Q: What does r²SCAN give for Fe2Ni [C2/m]?
A: The net magnetization is 2.04 μB/atom.

Q: What does rSCAN give for AuGa [Pnma, orthorhombic]?
A: The density of states N(E) averaged over approximately E<sub>F</sub> ± 0.4 eV is 0.242 states/eV per atom.

Task: estimate the r2SCAN+D3(BJ)-ATM result for neutral V<sub>Ge</sub> (site 2 of 2) in ordered Mg<sub>0.5</sub>Zn<sub>0.5</sub>Ge<sub>2</sub>O<sub>5</sub> [Amm2, orthorhombic] (supercell size: 48 atoms).
Answer: net spin magnetic moment per cell 2 Bohr magnetons and highest spin magnetic moment among all atomic sites 0.881 Bohr magnetons

Q: What does GGA-PBEsol give for the La<sub>3</sub>PTe<sub>2</sub>(110) surface [I4/mmm, tetragonal] (9.5 Å thin film)?
A: The E<sub>surf</sub> is 0.51 J/m².

Task: estimate the vdW-DF-cx result for SbVS4 [P-6m2].
Answer: density of states N(E) averaged over approximately E<sub>F</sub> ± 0.4 eV 0.529 states/eV per atom, spin polarisation of the electronic states near the Fermi level -17.00 % and highest spin magnetic moment among all atomic sites 0.711 Bohr magnetons

Task: estimate the PW91 result for neutral Nb<sub>Al</sub> in Nb<sub>3</sub>AlC<sub>2</sub> [P6<sub>3</sub>/mmc, hexagonal] (supercell size: 48 atoms).
Answer: density of states N(E) averaged over approximately E<sub>F</sub> ± 0.4 eV 0.356 states/eV per atom

Task: estimate the GGA-PBEsol result for Se<sub>F</sub> in rutile nickel fluoride ((001)-oriented, in-plane biaxial strain of -0.8%, 1 of 16 sites doped).
Answer: net spin magnetic moment per cell 0.999 Bohr magnetons and highest spin magnetic moment among all atomic sites 1.564 Bohr magnetons

Q: What does PBE+D3(BJ) give for a two-dimensional crystal of NbSe<sub>2</sub> (niobium diselenide) [P6<sub>3</sub>/mmc, hexagonal] (4 monolayers)?
A: The cleavage energy E<sub>cl</sub> is 0.58 J/m².